Simulation summary

With optB88-vdW//r2SCAN+rVV10, we obtain for the reaction [C4H12NSi]* + Zr(NMe2)4 → NMe2* + [C4H12NSi]Zr(NMe2)3* (Zr(NMe2)4 = tetrakis(dimethylamido)zirconium) at a full inhibitor layer of bis(dimethylamino)dimethylsilane (bound by SiMe2(NMe2)2 → SiC4H12N* + C2H6N*; 1.1 per nm²) on bare TiN(100) slab (1.78 nm² cell) (remark: not checked against measurements; other bonds change too) an energy of the adsorbed products relative to the separated reactants of 0.58 eV. With RPBE-D3//r2SCAN+rVV10, we obtain for GeH4 adsorbed on bare Si(100), with buckled dimers (p(2×2)) (coverage 0.85 per nm², intact) (remark: the same calculation in r2SCAN+rVV10 missed its lab check; at best metastable, as a reacted form is lower in r2SCAN+rVV10) a binding energy to the surface (negative if bound) of -0.33 eV. Calculations on an O atom (neighbours Zn at 1.99 Å (which has 3 O), In at 2.08 Å (5 O), In at 2.11 Å (5 O), Zn at 2.42 Å (4 O); 2.39 Å from the defect) at an O vacancy (charge 0; the missing O was bonded to 1 In and 3 Zn; nearest metals Zn at 1.5 Å, Zn at 1.7 Å, Zn at 1.7 Å, Zn at 2.7 Å and In at 3.0 Å) in amorphous In-Zn oxide (In:Zn = 1:1) (1 eV broadening, energy scale calibrated to ZnO's measured peak) with r2SCAN with half a core hole (remark: such values missed their lab check; a learned potential made the glass; it may ionize in a larger cell; includes a lasting rearrangement of the glass) yield a X-ray absorption onset E$_{onset}$ at the O K edge (0.25 Mb criterion) of 530.86 eV, a centre of gravity of the oxygen K-edge X-ray absorption spectrum over 528–548 eV of 538.21 eV, a photon energy of the 1st of 2 absorption maxima at the oxygen K edge of 534.7 eV and an energy of the 2nd of 2 peaks in the O K-edge XANES of 541.7 eV. With HSE06, we obtain for Pb$_{\mathrm{Si}}$ in α-quartz silicon(IV) oxide (space group P3$_{2}$21, no. 154) (in its lowest form at each charge) (remark: a doubtful state; the supercell may bias an open shell's anisotropy; not checked against measurements) a (-1/-2) charge transition level above the VBM at -1.5% hydrostatic volume change of 4.947 eV, a (-1/-2) charge transition level above the VBM at +1.5% hydrostatic volume change of 4.932 eV, an ε(-1/-2) − E$_{VBM}$ for the lowest-energy orientation under [100] uniaxial stress at -1% strain of 4.966 eV and an ε(-1/-2) − E$_{VBM}$ for the lowest-energy orientation under [100] uniaxial stress at +1% strain of 4.895 eV. Calculations on one impact of a neutral 15 eV Ar atom on HfO$_{2}$(-111) (monoclinic, clean surface) (incident along the normal, on a line that passes 0.80 Å from O 1.2 Å below the top and 1.59 Å from Hf 1.2 Å below the top, slab at 0 K, at the moment of the greatest force on the projectile) with r2SCAN molecular dynamics (remark: one trajectory, not a mean) yield a force on the incident particle of 19.5 eV/Å, a d(projectile–nearest Hf) of 1.94 angstrom and a projectile depth coordinate measured from the host's highest atom (positive into the solid) of 0.04 angstrom. Calculations on an O vacancy (charge +1; the missing O was bonded to 1 In, 2 Ga and 1 Zn; nearest metals In at 2.1 Å, Ga at 2.4 Å, Zn at 2.6 Å, Ga at 2.8 Å and Zn at 3.2 Å) in amorphous InGaZnO_x (In/Ga/Zn molar ratio 1/4/1) with HSE06 (remark: not checked against measurements; a learned potential made the glass) yield a relative energy E$_{rel}$ (zero at the mean of the two neighboring charge states, positive for a never-stable form) of 0.33 eV. Calculations on an In atom (with a share of the trapped electrons; neighbours O at 2.08, 2.24 and 2.26 Å; nearest metal In at 2.93 Å; 1.35 Å from the defect) at an O vacancy (charge 0; the missing O was bonded to 3 In; nearest metals In at 1.3 Å, In at 2.2 Å, In at 3.0 Å, Zn at 3.3 Å and In at 3.3 Å) in amorphous InGaZnO_x (In/Ga/Zn molar ratio 5/1/6) with r2SCAN (remark: such values missed their lab check, which had only other elements; a learned potential made the glass; includes a lasting rearrangement of the glass; the sign means little, as η is near 1) yield a ¹¹⁵In nuclear quadrupole coupling constant (C_Q) of 315 MHz and an electric-field-gradient (EFG) asymmetry η of 0.94. With r2SCAN+rVV10, we obtain for a C atom (bonded to 3 H and N; one of 8 alike) of intact adsorbed Hf(NMe2)4 on clean Al(111) surface (coverage 0.91 per nm²) a smallest bond length d(C–H) of 1.09 angstrom, a longest C-H bond distance of 1.10 angstrom, a d(C–N) of 1.48 angstrom and a z coordinate relative to the highest non-hydrogen atom of the slab without adsorbate of 3.1 angstrom. With r2SCAN on HSE06 geometries, we obtain for V$_{\mathrm{Zr}}$ in monoclinic zirconium oxide (space group P2$_{1}$/c, no. 14) (charge -1, spin 1/2, about C1 symmetry, nucleus: Zr with 7 O at 1.92 to 2.75 Å, 2.75 Å from the atom with the most spin) (remark: the state is in doubt) a C$_{Q}$(⁹¹Zr) of -64.7 MHz and a Voronoi atomic spin population ρ of -0.005 electrons. Calculations on interstitial As in AlSb (space group F-43m) with HSE06 (remark: a lower state may be missing; a charge may not be stable; this method missed its lab check on levels) yield a ZPL of the conduction-band-to-defect transition (initial charge state 0) of 1.06 eV, a reorganization energy for electron capture by the q = 0 defect of 0.16 eV, an avg. phonon energy (e⁻ capture at q = 0) of 32 meV, a Huang–Rhys factor (lower bound) for electron capture in the 0 charge state of 5.1, a classical ΔE$_{b}$ for nonradiative electron capture at charge 0 of 1.22 eV and a vertical emission energy for radiative electron capture by the 0 state of 0.89 eV. With r2SCAN, we obtain for As substituting for Si at the (114)[1-10] symmetric tilt grain boundary in C11b MoSi2 (substituting on the most open Si site, one solute atom per 0.81 nm²) (remark: not checked against measurements) a segregation energy from substitutional solution in the MoSi$_{2}$ bulk (negative when the solute is bound) of -0.42 eV. Calculations on tricarbonyl(1,3-cyclohexadiene)ruthenium adsorbed on bare W(110) (coverage 0.88 per nm², reacted: split into RuC8H8O2 (on W) and CO (on W), 1 Ru-C bond opened) with rev-vdW-DF2 (remark: the same calculation in r2SCAN+rVV10 missed its lab check; other products may be lower) yield a reactive adsorption energy from the gas (negative if exothermic) of -5.32 eV.